First-principles data

Task: estimate the PBEsol result for the (010) surface of Lu2YN3 (Immm) (7.2 Å film).
Answer: ionization potential 2.94 eV

Q: What does PBE give for a (11-20)-oriented surface of Cd2PI (#156) (slab thickness = 8.7 Å)?
A: The ionization potential is 5.23 eV.

Q: What does PBEsol give for a (11-20)-oriented surface of ZnSiN2 (#156) (slab thickness = 10.7 Å)?
A: The ionization potential is 5.05 eV.

Task: estimate the LDA result for a sheet of Ge4S2SeTe (Pm) (1 layer).
Answer: ionization potential 4.75 eV

Task: estimate the LDA result for an atomically thin sheet of TiZrP2Cl2 (remark: doubtful).
Answer: ionization potential 6.56 eV

Task: estimate the PBE result for the (100) surface of GeSi5 (Imm2) (7.8 Å film, hydrogen-capped).
Answer: ionization potential 4.73 eV

Q: What does PBE0@PBE give for the (010) surface of Pb3SSe2 (Immm) (9.1 Å film)?
A: The ionization potential is 5.20 eV.

Task: estimate the HSE06@PBE result for a sheet of Hf2Zr2Se3S5.
Answer: ionization potential 6.35 eV

Q: What does r2SCAN+D4 give for a (11-20)-oriented surface of In5P3Sb2 (#160) (slab thickness = 4.3 Å)?
A: The ionization potential is 5.32 eV.

Q: What does RPBE give for a (11-20)-oriented surface of ZnMgSe2 (#160) (slab thickness = 8.1 Å)?
A: The ionization potential is 6.00 eV.

Q: What does PBE give for a (110)-oriented surface of AlN (#216) (slab thickness = 9.3 Å)?
A: The ionization potential is 5.70 eV.
In experiments on AlN (P63mc), the ionisation energy is 9.5 eV (air-exposed epitaxial film, unchanged after sputter and anneal, synchrotron ARUPS).

Q: What does HSE06@PBE give for a (001)-oriented surface of stishovite (SiO2) (slab thickness = 6.7 Å)?
A: The ionization potential is 8.24 eV.
Experimentally, SiO2 (amorphous) has an ionisation energy of 9.4 eV.